Computed values

When aqueous Si–N cleavage of the SiF3-NHSiH3 cluster model of SiN_x with water as the reactant and HF as the promoter (microsolvated by 3 extra waters, 1 mol/L etchant, associative route) is calculated with B3LYP-D4/C-PCM (remark: this method missed its lab check; another path, with a much lower barrier, may be taken instead; rough, as its top isn't a saddle; ωB97M-V's Si-N barriers are far below those from measured etch rates), the Gibbs energy rise at 25 °C (between the two points that set ωB97M-V's barrier) is 27.9 kJ/mol.

We ran PBE0-D3(BJ)//ωB97X-D3(BJ) on Br atom elimination from WOBr4 upon gas-phase electron capture to leave the WOBr3⁻ anion (remark: not checked against measurements) and found that its thermochemical threshold energy at 0 K is -0.31 eV.

When amorphous oxide of indium, gallium and zinc, metal atomic ratio 3:2:1 is calculated with r2SCAN (remark: a learned potential made the glass), the share of Zn atoms with coordination number 4 is 66 %, the share of Zn atoms with coordination number 5 is 33 % and the share of Zn atoms with coordination number 6 is 1 %.

We ran r2SCAN on an O atom (bonded to 1 In, 1 Ga and 2 Zn; 3.68 Å from the defect) at interstitial H (charge -1; as a hydroxyl; nearest metals Zn at 2.5 Å, Ga at 2.7 Å, In at 2.9 Å, Ga at 3.3 Å and Ga at 3.6 Å) in amorphous InGaZnO4 with a low mass density of 5.24 g cm⁻³ (remark: not checked against measurements; a learned potential made the glass; metals trap two of the electrons, and in HSE06 such forms are almost never as stable as charge +1; includes a lasting rearrangement of the glass; without the cell's charged background, about 0.2 eV higher per unit of positive charge; with the core hole its sign may differ) and found that its initial-state O 1s binding-energy shift (relative to its element's mean in the defect-free film) is -0.06 eV and its initial-state O 1s binding-energy shift (relative to the same atom without the defect) is -0.03 eV.

We ran HSE06 on r2SCAN geometries on an H atom (neighbours Ga at 1.52 Å (which has 4 O); nearest O at 2.39 and 2.40 Å) at interstitial H (charge -1; as H on metal; nearest metals Ga at 1.5 Å, Ga at 2.9 Å, Ga at 2.9 Å, Ga at 3.0 Å and Ga at 3.3 Å) in amorphous-phase Ga2O3 (remark: such values missed their lab check, which had only other elements; a learned potential made the glass; usually not the lowest form at this charge) and found that its quadrupole coupling C_Q of ²H is 0.083 MHz and its field-gradient asymmetry η is 0.04.

We ran one-shot HSE06 on r2SCAN+rVV10 orbitals and geometries on a free-standing (101) film of 8 cation layers cut from polar orthorhombic (Pca21) HfO2 (polar axis c, with 1 × (O²⁻ added on the positive face and O²⁻ taken off on the negative face) per 36 Å² cell) (remark: not checked against measurements; the k-mesh can miss a band edge) and found that its ionisation energy (polarization's positive face) is 7.23 eV, its ionisation energy (polarization's negative face) is 5.91 eV, its electron affinity (polarization's positive face) is 2.67 eV, its electron affinity (polarization's negative face) is 1.35 eV and its theoretical band gap (counting any surface states) is 4.56 eV.

We ran r2SCAN+rVV10//rev-vdW-DF2 on the reaction NH2* → NH* + H* on Ru(0001) precovered with 5.9 NH per nm² (in-plane cell area 1.02 nm²) (remark: the same calculation in rev-vdW-DF2 missed its lab check on clean surfaces' barriers; the layer rearranges into a lower form than its reference; counts from the reactant's rearranged layer) and found that its activation barrier from the adsorbed reactant is 1.01 eV.

We ran RPBE//rev-vdW-DF2 on the reaction AlH2(Cp)* → AlH2* + (Cp)* on Al/Ni-terminated NiAl(110) (remark: no saddle was found on the path) and found that its energy of the proposed path's top above the adsorbed reactant is 1.12 eV and its energy of the proposed path's top relative to the gas-phase reactant is -0.17 eV.